Simulation summary

compound; symmetry; case; method; remark; result; observed
ε-Ti2N; No. 136; (001) surface, d_slab = 4.5 Å; PBE; -; density of states within about 0.2 eV of the Fermi level 1.059 states/eV per atom; -
tetragonal ordered Ge0.5Si0.5O2; No. 109; -; PBEsol; -; volume 8.6 Å³ per atom; -
TiSnSe4; P21/m; -; LDA; -; density of states within about 0.4 eV of the Fermi level 0.311 states/eV per atom; -
monoclinic Ga2O3; -; -; HSE06@PBE; -; calculated band gap 4.02 eV; band gap = 4.9 eV (direct)
hexagonal intermetallic AgAl; No. 187; substitutional Si on the Al site, 8.33% Si doping, -0.8% biaxial strain in the (0001) plane; PBE+D4; -; density of states within about 0.4 eV of the Fermi level 0.272 states/eV per atom; -
β-NiAl; -; substitutional Ge on the Al site, site fraction 1/16; PET-OMat-S (machine-learned potential); -; substitution energy 1.07 eV; -
CSi4; C2/m; -; AM05; -; density of states within about 0.4 eV of the Fermi level 0.105 states/eV per atom; -
L10 MnGa; -; -; LDA; -; "lattice constant a 2.648 Å; lattice constant c 3.490 Å; density 8.456 g/cm³; mean distance to the nearest neighbour 2.560 Å; shortest distance between two atoms 2.560 Å"; -
monoclinic NbAs2 (niobium arsenide); No. 12; (100) surface, d_slab = 8.2 Å; rSCAN; -; work function 4.76 eV; -
orthorhombic intermetallic TiMo2; No. 69; (010) surface, d_slab = 4.6 Å; LDA; -; density of states within about 0.2 eV of the Fermi level 1.562 states/eV per atom; -
Ag; -; (0001) film, roughly 7 angstroms thick; PBE; -; "lattice constant a 2.931 Å; mean distance to the nearest neighbour 2.916 Å; height between the outermost atoms 4.751 Å"; -
Sb2SeTe2; R3m; sheet, 1 layer; r2SCAN+D4; doubtful; electron affinity 4.57 eV; -
orthorhombic PtSi; Pnma; (010) surface, 7.2 Å film; PBE; -; density of states within about 0.2 eV of the Fermi level 0.375 states/eV per atom; -
rhombohedral ordered Na0.5Li0.5Ta0.5Nb0.5O3; No. 146; substitutional Pb on the Li site, site fraction 1/4; r2SCAN; doubtful; substitution energy 3.56 eV; -
InGa2P3; P21; neutral In vacancy, 24-atom cell, from the pure elements; PET-OMat-S (machine-learned potential); -; formation energy 3.81 eV; -
CuPt-ordered Ga0.5Al0.5As; No. 160; substitutional Se on the As site (next to 1 Al and 3 Ga), site fraction 1/14; r2SCAN; -; "calculated widest gap near the Fermi level 0.961 eV; calculated gap between filled and empty levels 0.000 eV"; -